Calculated properties

Compound  Space group  System  Method  Remark  Result  measured
TaNbN  P4/nmm, no. 129  -  DFT (PBEsol)  -  second-order elastic constant C33 430.4 GPa; second-order elastic constant C44 95.60 GPa; ν (Hill average) 0.306; longitudinal wave velocity of the polycrystalline aggregate 5.953 km/s; speed of sound (shear waves, polycrystal) 3.147 km/s; Debye temperature (elastic) 447.1 K  -
Ni₅CuAl₄  P4/mmm, no. 123  -  HSEsol  -  theoretical energy band gap 0.00 eV  -
rubidium hexachloroplumbate(IV)  P3̄m1, no. 164  -  PET-OMat-S (machine-learned potential)  -  heat of formation -1.47 eV per atom  Rb2PbCl6 (Fm-3m): formation enthalpy = -1293 kJ/mol (single crystal, 298 K)
BiSbAs₂  R3m, no. 160  ε_[11̄00] = -0.5%, uniaxial  DFT-LDA  without LO-TO splitting  maximum zone-center phonon frequency (no LO-TO splitting) 212 cm⁻¹  -
PbHgSTe  Pmm2, no. 25  -  r2SCAN+SOC  -  hole effective mass (harmonic mean over directions) 0.729 m_0  -
LiYPdSi  F-43m  -  DFT-LDA  without LO-TO splitting  maximum zone-center phonon frequency (no LO-TO splitting) 364 cm⁻¹  -
LaAg₂HgSi  I4mm, no. 107  -  DFT (PBEsol)  without LO-TO splitting  maximum zone-center phonon frequency (no LO-TO splitting) 297 cm⁻¹  -
SnHfSi2O8  P2/m  -  BLYP  -  mean atomic volume 10.6 Å3/atom  -
TiBiS₂  P6̄m2, no. 187  -  r2SCAN-L  -  mean atomic volume 22.0 Å3/atom  -
TiNbCoSi₂  I4̄m2, no. 119  at a pressure of 2.5 GPa  r2SCAN meta-GGA  -  magnetization M 0.48 μB/atom  -
HfTaMo2C4  Cmmm  -  r2SCAN+SOC  -  theoretical energy band gap 0.00 eV  -
KTaAs₂  I4̄2d, no. 122  -  HISS  -  theoretical lowest direct bandgap 1.270 eV  -
MnCaSe₂  R3̄m, no. 166  -  DFT (PBEsol)  not the ground state; without LO-TO splitting  maximum zone-center phonon frequency (no LO-TO splitting) 221 cm⁻¹  -
Co₂Al₂PbSi  Imma, no. 74  at the lattice parameters of Co₂Al₂SiGe  HISS  -  theoretical energy band gap 0.00 eV  -
Rb₃ClI₂  Immm, no. 71  -  MS1  -  theoretical energy band gap 4.58 eV  -
AlGa3S6  P1  -  DFT (PBEsol)  -  lowest zone-centre optic mode frequency (negative when imaginary) 71.41 cm⁻¹  -